Task: estimate the PET-MAD-S 1.6 (machine-learned potential) result for ScBiPbTe4 (I-4m2, #119).
Answer: formation enthalpy -0.62 eV per atom